DFT results

crystal  symmetry  case  theory  defect formation enthalpy ΔH$_{f}$ [eV]
monoclinic ordered ZnSe$_{0.125}$Te$_{0.875}$  Cm, #8  neutral interstitial F, 32-atom cell, from the pure elements  SevenNet-0+D3(BJ) (machine-learned potential)  -2.16